Computed values

Q: What does HSE06 give for In2AsBi (I-42d)?
A: The theoretical E_gap is 0.00 eV.

Q: What does LDA give for Zr2N2O (I4/mmm) (+3% biaxial strain in the (100) plane)?
A: The theoretical E_gap is 1.79 eV.